First-principles data

With LAK on r2SCAN geometries, we obtain for an H on metal at interstitial H (charge -1) in amorphous In-Ga-Zn oxide (In:Ga:Zn = 2:1:1) (remark: such values missed their lab check, which had only other elements; a learned potential made the glass; some sites include a lasting rearrangement of the glass; most sites probably have a lower form) an arithmetic mean of the ²H C_Q magnitudes at 27 sites of 0.062 MHz, a minimum magnitude of the ²H quadrupolar coupling constant C_Q over 27 sites of 0.032 MHz, a highest absolute value of C_Q(²H) across 27 sites of 0.087 MHz, a 1σ width of the distribution of ²H quadrupolar coupling (C_Q) magnitudes over 27 sites of 0.016 MHz, a size of the quadrupole coupling C_Q of ²H (mean over the 3 sites where it's bonded to 1 In) of 0.058 MHz and a size of the quadrupole coupling C_Q of ²H (mean over the 5 sites where it's bonded to 2 In) of 0.064 MHz. Calculations on a hydroxyl's H at interstitial H (charge -1; with two electrons trapped on metals) in amorphous InGaZnO4 of low density (5.53 g/cm³) with LAK on r2SCAN geometries (remark: such values missed their lab check, which had only other elements; a learned potential made the glass; some sites may ionize in a larger cell; some sites aren't minima in HSE06; most sites include a lasting rearrangement of the glass; most sites are probably less stable than at charge +1) yield an arithmetic mean of the ²H C_Q magnitudes at 32 sites of 0.247 MHz, a minimum magnitude of the ²H quadrupolar coupling constant C_Q over 32 sites of 0.145 MHz, a highest absolute value of C_Q(²H) across 32 sites of 0.309 MHz, a 1σ width of the distribution of ²H quadrupolar coupling (C_Q) magnitudes over 32 sites of 0.046 MHz, a ²H nuclear quadrupole coupling constant C_Q for H on O coordinated to 1 Ga and 1 Zn (mean absolute value, 5 sites) of 0.267 MHz and a size of the quadrupole coupling C_Q of ²H (mean over the 3 sites where its O is bonded to 2 In) of 0.266 MHz. Calculations on a hydroxyl's H at interstitial H (charge +1) in amorphous In-Ga-Zn-O (In:Ga:Zn = 3:2:1) with r2SCAN (remark: such values missed their lab check, which had only other elements; a learned potential made the glass; some sites include a lasting rearrangement of the glass) yield an arithmetic mean of the ²H C_Q magnitudes at 8 sites of 0.240 MHz, a minimum magnitude of the ²H quadrupolar coupling constant C_Q over 8 sites of 0.152 MHz, a highest absolute value of C_Q(²H) across 8 sites of 0.283 MHz and a 1σ width of the distribution of ²H quadrupolar coupling (C_Q) magnitudes over 8 sites of 0.039 MHz. With HSE06 on r2SCAN geometries, we obtain for a hydroxyl's H at interstitial H (charge +1) in amorphous In-Ga mixed oxide with a molar In-to-Ga ratio of 1:1 (remark: such values missed their lab check, which had only other elements; a learned potential made the glass; some sites include a lasting rearrangement of the glass) an arithmetic mean of the ²H C_Q magnitudes at 16 sites of 0.226 MHz, a minimum magnitude of the ²H quadrupolar coupling constant C_Q over 16 sites of 0.122 MHz, a highest absolute value of C_Q(²H) across 16 sites of 0.291 MHz, a 1σ width of the distribution of ²H quadrupolar coupling (C_Q) magnitudes over 16 sites of 0.047 MHz, a size of the quadrupole coupling C_Q of ²H (mean over the 3 sites where its O is bonded to 2 In) of 0.242 MHz and a ²H nuclear quadrupole coupling constant C_Q for H on O coordinated to 2 In and 1 Ga (mean absolute value, 5 sites) of 0.240 MHz.